DFT results

We ran ωB97M-V//ωB97X-D3(BJ) on gaseous ZrCl4(py) (name: tetrachloro(pyridine)zirconium) and found that its proportion of C 2p character in the vertically ionised molecular orbital is 90 %, its proportion of Cl 3p character in the vertically ionised molecular orbital is 8 % and its RMS radius of the vertically ionized orbital is 2.1 Å. When a C atom (in C5HF6O2, which has no bond to the surface; bonded to O and 2 C; one of 2 alike) of reacted hexafluoroacetylacetone (enol) (split into C5HF6O2 (with no bond to the surface) and H (on N)) on amorphous Si3N4 surface with 4.3 NH2 and 4.3 NH groups per nm² (at a coverage of 0.86/nm²) is calculated with HSE06 ΔSCF on r2SCAN+rVV10 geometries (remark: not checked against measurements; one small patch, and a learned potential made the glass; the surface is metastable, as it has a lower form; other products may be lower; less sure, as electrons probably drifted into a level that the hole pulls down), the C 1s ΔBE (ref. C in gas-phase hfacH, bonded to O and 2 C, bonds to non-H atoms 1.23, 1.43 and 1.54 Å) is -3.33 eV. We ran HSE06 on Ca and Ta co-doped wurtzite GaN (33.3% and 16.7% of cation sites, respectively) (stress-free, Ga24Ca16Ta8N48 SQS supercell, one configuration, monodomain) (remark: not checked against measurements; functionals disagree widely) and found that its stress-form piezoelectric constant (e33) is -0.15 C/m2. When a Cl atom (in ClMoO2; bonded to Mo) of the adsorbed product of the step MoO2Cl2 → MoO2Cl* + Cl* on pristine Cu(111) (at a coverage of 1.14/nm²) is calculated with RPBE ΔSCF on r2SCAN+rVV10 geometries (remark: not checked against measurements; the product may have lower forms), the Cl 2p3/2 binding energy shift relative to Cl bonded to Mo in gas-phase MoO2Cl2 (work function of the adsorbate-free surface added) is -3.28 eV. We ran rev-vdW-DF2 on the band of the rock of CH2 bonded to C and N (mixed with the rock of CH3 bonded to C; rock of CH3 bonded to N; the higher in wavenumber of 2 such; one mode per cell) at the reacting site after the step N-H* + Hf(NEtMe)4 → N-Hf(NEtMe)3* + HNEtMe on α-cristobalite SiO2(101) with a surface NH2 density of 4.9 nm⁻² (1.6 nm² surface cell) (remark: such values missed their lab check in r2SCAN+rVV10; one of several forms of this termination; the product may have lower forms) and found that its ω_harm is 1129 cm⁻¹. When Ba-substituted perovskite SrTiO3 (1 Ba on Sr sites per 4 formula units) ((001) film clamped to the lattice of SrRuO3, space group Pm) is calculated with LDA (remark: not checked against measurements; for one orientation of the dopants; its symmetry isn't settled), the energy of the strained cell relative to the stress-free cell is 1.8 meV per formula unit, the average in-plane stress (tensile positive) is -1.3 GPa and the applied biaxial strain (positive for tension) is -0.39 %. When the reaction SiI* → I* + Si* on Si-terminated TiSi(210) (axes b < c < a) is calculated with r2SCAN+rVV10//rev-vdW-DF2 (remark: the same calculation in rev-vdW-DF2 missed its lab check), the forward barrier Ea,fwd, referenced to the adsorbed reactant is 0.15 eV. We ran DD-PBE0 on chlorine substituting for oxygen in amorphous indium gallium zinc oxide (In:Ga:Zn = 1:1:2) (EF = E_CBM, μ referenced to ½Cl2 and ½O2) (remark: a learned potential made the glass; not checked against measurements) and found that its standard deviation of the formation energy over sites, charge state +1 is 0.43 eV.